We ran WC on V4GaAlB4 (space group Cmmm) (remark: doubtful: it includes the strain energy of another functional's geometry) and found that its formation energy from the elements is -0.57 eV atom⁻¹. We ran PBE+U on TiSiO4 (space group F-43m) (remark: doubtful) and found that its hole effective mass (harmonic mean over directions) is 1.671 m₀.